First-principles data

Task: estimate the RPBE ΔSCF on r2SCAN+rVV10 geometries result for a surface Mo atom (bonded to H, O and 10 Mo; 1.1 Å below the adsorbate-free surface's top heavy atom) beside intact adsorbed SiHMe3 on p(2×1)-O/Mo(110) (0.5 ML, threefold hollow) (coverage 0.89 per nm²) (remark: its lab check passed, but had no case like this; at best metastable, as a reacted form is lower).
Answer: Mo 3d5/2 core-electron binding energy (CEBE) from E$_F$ on a scale anchored to one measured line 228.04 eV and Mo 3d5/2 CLS relative to the substrate component 0.14 eV

Task: estimate the HSE06 on r2SCAN geometries result for an O atom (bonded to 1 Ga and 2 Zn at 1.85 to 2.00 Å) in amorphous phase of In-Ga-Zn-O with 2:2:1 cation stoichiometry (defect-free, quenched sample 7) (remark: such values missed their lab check; a learned potential made the glass).
Answer: nuclear quadrupole coupling constant C_Q of ¹⁷O 3.53 MHz

Task: estimate the r2SCAN ΔSCF on r2SCAN+rVV10 geometries result for a C atom (in C5H8O2; bonded to 2 C and O) of reacted acetylacetone (enol) (turned into C6H11O2 (with CH3 from the slab, on Si)) on α-cristobalite SiO2(101) with 2.4 OSiMe3 and 2.4 OH per nm² (coverage 0.61 per nm²) (remark: its lab check passed, but had no case like this; one of several forms of this termination; other products may be lower).
Answer: C 1s XPS peak position on a binding-energy scale zeroed at the adsorbate-free surface's vacuum level and calibrated with one measured line 290.71 eV

Task: estimate the r2SCAN+rVV10 result for the reaction Zr(tfac)* + 3 F* → Zr vacancy + ZrF3(tfac)(g) (tfac = trifluoroacetylacetonate) at a top Zr atom (originally bonded to 6 F) on β-ZrF$_4$ (100) surface (1.54 nm² cell) (remark: not checked against measurements).
Answer: desorption energy of the etching product 4.18 eV

Task: estimate the ωB97M-V//ωB97X-D3(BJ) result for gaseous Os(OH)2 (name: dihydroxoosmium) (remark: a ground state's spin is unsure).
Answer: change in electronic energy from triplet to quintet 0.05 eV

Task: estimate the LAK on r2SCAN geometries result for a Zn atom (neighbours O at 1.88, 1.95, 2.03 and 2.07 Å; H at 1.92 Å; nearest metal Zn at 2.81 Å; 1.92 Å from the defect) at interstitial H (charge 0; as H on metal; nearest metals Zn at 1.7 Å, Zn at 1.9 Å, Zn at 2.9 Å, Zn at 3.0 Å and Ga at 3.1 Å) in amorphous Ga-Zn-O with Ga:Zn = 1:2 (remark: a learned potential made the glass; the isotropic part lacks core polarization; this form is never the stable one in HSE06).
Answer: isotropic HFCC of ⁶⁷Zn -32.3 MHz, principal ⁶⁷Zn hyperfine coupling constant of smallest magnitude -19.4 MHz, intermediate-magnitude principal value of the ⁶⁷Zn hyperfine tensor -33.9 MHz and largest-magnitude principal value of the ⁶⁷Zn hyperfine tensor -43.7 MHz

Task: estimate the rev-vdW-DF2 result for BHF$_2$_ads on tungsten (110).
Answer: d(F_ads–W_surf), shortest 2.42 angstrom, d(B_ads–W_surf), shortest 2.29 angstrom, d(H_ads–W_surf), shortest 1.91 angstrom, F–B bond length in the adsorbate 1.41 angstrom and B–H bond length in the adsorbate 1.33 angstrom

Task: estimate the HSE06 on r2SCAN geometries result for amorphous La$_2$O$_3$ with one added Cu atom (mean over cells' lowest sites) (remark: not checked against measurements; a learned potential made the glass; a charge between them is left out, as it didn't stay on the guest).
Answer: (+1/−1) thermodynamic transition level above the valence band edge 3.58 eV

Task: estimate the r2SCAN molecular dynamics result for one impact of a neutral 50 eV Ar atom on rearranged configuration of F- and NH-bearing amorphous Si$_3$N$_4$ (incident along the normal, on a line that passes 1.77 Å from H 0.7 Å above the top and 1.30 Å from N at the top, slab at 0 K, depths below the host's highest atom, negative above it) (remark: the total energy wasn't well conserved; one trajectory, not a mean; a learned potential made the glass).
Answer: kinetic energy (KE) of the bombarding particle after 0.8 fs 50.01 eV, kinetic energy (KE) of the bombarding particle after 5 fs 49.84 eV, kinetic energy (KE) of the bombarding particle after 9.2 fs 48.63 eV, kinetic energy (KE) of the bombarding particle after 13.5 fs 43.73 eV, kinetic energy (KE) of the bombarding particle after 18.2 fs 34.73 eV and kinetic energy (KE) of the bombarding particle after 23.7 fs 19.10 eV

Q: What does r2SCAN+rVV10 give for the etch step (*F)3(*O)2(*OH)HfF → the surface without it + HfF4(g) (HfF4 leaving; once the site has reacted with 4 HF) on bare amorphous HfO2 (1.19 nm² cell) (remark: not checked against measurements; one patch of a glass that a learned potential made; the products lie above the transition state; the saddle covers only part of the step)?
A: The energy barrier is 2.00 eV and the max_(i<j) (E$_j$ − E$_i$) along the reaction path, including desorption is 4.04 eV.

Task: estimate the PBEsol result for atomic oxygen adsorbed on the (111) surface of rhodium (No. 225) (unreconstructed, with the B step (close-packed, with a triangular microfacet), on the vicinal (332) surface with terraces 12.3 Å wide, one O per 8.0 Å of step, with O at the step, bonded to 1 Rh of the step's edge).
Answer: z − z(unrelaxed step edge) 1.49 angstrom, lateral offset from the unrelaxed step edge toward the lower terrace 0.85 angstrom and d$_{min}$(O-Rh) 1.72 angstrom

Q: What does ωB97M-V//ωB97X-D3(BJ) give for gaseous Mg(CF3) (name: (trifluoromethyl)magnesium) (remark: not checked against measurements)?
A: The IP_ad is 7.46 eV.

Task: estimate the r2SCAN+rVV10//rev-vdW-DF2 result for TiNI$_2$(a) → TiNI(a) + I(a) on TiN(100)-N/Ti (remark: this method puts whole depositions too far uphill).
Answer: ΔE$_{rxn}$ (species adsorbed separately) 0.86 eV

Q: What does PBE0-D3(BJ)/SMD//B3LYP-D4 give for the aqueous cleavage of the Zn-O bond of Zn(OH)(H2O)2-OIn(OH)2(H2O) (a cluster model of an oxide of In, Ga, Zn or Sn, such as IGZO or ITO) by H3PO4 (3 further explicit waters, etchant at 1 mol/L, a path on which the metal first binds the new group) (remark: this method missed its lab check; the metal has fewer neighbors than in many solids, so may react far more easily than its film; the metal may hold too few waters; ωB97M-V's barriers on metals are below measured ones; forms with a further bridge, which can be much lower, were left out)?
A: The activation free energy at 25 °C (largest rise from the reactants or any earlier minimum) is 23.8 kJ/mol and the common logarithm of the transition-state theory (TST) rate per bond per second in 1 molar etchant at 25 °C is 8.6.

Task: estimate the r2SCAN result for an O atom (bonded to 1 In and 3 Zn; 3.07 Å from the defect) at interstitial H (charge +1; as a hydroxyl; nearest metals Zn at 2.4 Å, Zn at 2.4 Å, Zn at 2.6 Å, Zn at 2.7 Å and Zn at 2.7 Å) in amorphous In-Zn oxide (In:Zn = 1:5) (remark: not checked against measurements; a learned potential made the glass; without the cell's charged background, about 0.2 eV higher per unit of positive charge; with the core hole its sign may differ).
Answer: initial-state ΔBE(O 1s) vs. the O mean in the defect-free film -0.30 eV and O 1s binding energy shift in the initial-state approximation, relative to the same atom without the defect 0.15 eV

Q: What does LAK on r2SCAN geometries give for a Ga atom (bonded to 5 O; 2.67 Å from the defect) at an O vacancy holding one H (charge +1; as H on metal; the missing O was bonded to 1 In and 2 Ga; nearest metals Ga at 2.1 Å, In at 2.3 Å, Ga at 2.7 Å, Ga at 3.3 Å and In at 3.5 Å) in amorphous In-Ga-O with In:Ga = 3:1 (remark: such values missed their lab check; a learned potential made the glass)?
A: The NQCC C_Q for Ga-71 is 34.1 MHz.